Computed values

| Crystal | System | Theory | min. d(Al–Cl), adsorbate Al to surface Cl [Å] | Largest Δr(Al–C) upon adsorption [Å] |
|---|---|---|---|---|
| AlMe3 adsorbed on chlorinated monoclinic HfO2(-111), with 2.3 terminal Cl and 6.9 bridging Cl per nm² | molecularly adsorbed at 0.76 per nm² | r2SCAN+rVV10 | 2.59 | 0.019 |